Calculated properties

CoNiF$_4$ [Cmmm]; GGA-PBE; E$_f$: -1.7 eV/atom
ZrTi$_2$N$_3$ [P$\bar{3}$m1], P3m1 configuration, 33% heteroatomic pairs; vdW-DF-cx; V/N: 10 Å^3/atom
GeSi$_2$O$_6$ [C2], +4.5% shear, axes [100] and [010]; PET-MAD-S 1.6 (machine-learned potential); energy relative to the unstrained structure: 2.455 meV atom⁻¹; shear stress component: 1.323 GPa
InGa$_2$N$_3$ [Imm2]; HSE; calculated lowest direct band-gap energy E$_{dir}$: 1.846 eV
Ba$_2$TiMnO$_6$ [P4/mmm], lattice parameters set to Sr$_2$TiMnO$_6$ values; GGA-PBEsol; maximum local spin moment: 2.552 Bohr magnetons
IrPtGeSi [Pm]; GGA-PBEsol; DOS near E$_F$ (about ±0.2 eV): 0.154 states/eV per atom
Al$_2$SeS, sheet; PBE+D3(BJ) (remark: doubtful); electron affinity χ: 4.0 eV
Pb$_2$ZnSSe$_2$ [I$\bar{4}$m2], lattice parameters set to Cd$_2$ZnSSe$_2$ values; MACE-MPA-0 (machine-learned potential) (remark: without LO-TO splitting); highest Γ-point phonon frequency: 283 cm⁻¹
Pb$_2$LaTaO$_6$ [Pmm2]; r2SCAN+rVV10 (remark: doubtful); orientationally averaged effective hole mass (harmonic average): 1.164 m_e
Co3Cu2 [Immm]; LDA; magnetic moment: 0.9 μB/atom
MgZnO$_2$ [R3m], at a pressure of 8 GPa; GGA-PBEsol; relative volume variation: -5.232 %
Ga$_3$B$_2$NP$_4$ [R3m]; LDA; V/N: 15 Å^3/atom
Na$_2$ZnO$_2$ [Ibam]; PBEsol+D3(BJ) (remark: doubtful: it includes the strain energy of another functional's geometry); E$_f$: -1.4 eV/atom; vs experiment: Na2ZnO2 (phase not stated): formation enthalpy -1.63 eV/atom (298 K)
MnSe [R-3m], -1% biaxial strain in the (0001) plane; MACE-MPA-0 (machine-learned potential); energy relative to the unstrained structure: 1.201 meV atom⁻¹; mean in-plane stress (negative in compression): -0.958 GPa
WSTe [R3m]; rev-vdW-DF2; calculated E$_g$: 0.6 eV
graphane (CH) [P$\bar{3}$m1], +1.5% shear, axes [11$\bar{2}$0] and [1$\bar{1}$00]; GW (G0W0 from PBE); calculated lowest direct band-gap energy E$_{dir}$: 5.660 eV